Calculated properties

When K4Er(P3O9)2Cl·3H2O (P6_3/m, no. 176) is calculated with r2SCAN, the electron eff. mass (ab plane) is 0.54 mₑ and the electron effective mass along c is 0.57 mₑ.